With rev-vdW-DF2, we obtain for the reaction N2H4* → 2 NH2* on Rh(111) precovered with 9.9 CO per nm² (1.01 nm² cell) a TS bond distance of the cleaving N–N bond of 2.44 Å, an imaginary frequency of the transition state (magnitude, rigid slab) of 252 cm-1, a Bader charge on the adsorbate in the transition state (net) of -0.09 e and a zero-point energy correction to the forward activation energy of -0.18 eV.